First-principles data

Compound  System  Method  Ru 3d5/2 XPS peak position on a Fermi-referenced binding-energy scale calibrated with one measured line [eV]  ΔBE(Ru 3d5/2) vs. the substrate peak [eV]
clean Ru(0001)  surface Ru atom (bonded to 9 Ru, and to N of the adsorbate; 0.1 Å above the adsorbate-free surface's top heavy atom; one of 3 alike) beside adsorbed atomic N, coverage 0.99 per nm²  RPBE ΔSCF on r2SCAN+rVV10 geometries  279.96  -0.04